| Compound | Space group | System | Functional | Result |
|---|---|---|---|---|
| yttrium gallium nitride (Y$_{4}$GaN$_{3}$) | P6$_{3}$/mmc, #194 | neutral Ga antisite on the Y site (6-fold site), pure-element reservoirs, 48-atom supercell | PET-MAD-S 1.6 (machine-learned potential) | energy of formation 4.7 eV |
| vanadium tungsten silicide (VW$_{2}$Si$_{6}$) | C222, #21 | - | r2SCAN+SOC | calculated E$_{g}$ 0.0 eV |